First-principles data

PdAgSn4 (P4/mmm), (101) surface, 11.4 Å film; HSE06 (remark: doubtful: it includes the strain energy of another functional's geometry); surface energy: 0.52 J/m2
magnesium cadmium selenide MgCdSe$_2$ (P$\bar{4}$m2); RPA@r²SCAN; energy of mixing from CdSe and MgSe in the F-43m structure: 5.593 meV/atom
intermetallic HfRhCoGa (F$\bar{4}$3m); MACE-MPA-0 (machine-learned potential); shear modulus (Hill average): 58.11 GPa; Young's modulus (Hill average): 158.8 GPa; elastic constant C11: 237.8 GPa; elastic constant C12: 178.5 GPa; elastic constant C44: 90.98 GPa; Poisson's ratio (Hill average): 0.366
zinc chromium aluminum selenide Zn$_2$Cr$_3$AlSe$_8$ (R$\bar{3}$m), neutral Cr self-interstitial (Cr$_{i}$), periodic cell with 28 atoms; HSE06 (remark: doubtful: the moment doesn't fit the electron count, so bands are partly filled on this k-mesh); net spin moment of the cell: 23.75 μB; largest spin moment on one atom: 4.045 μB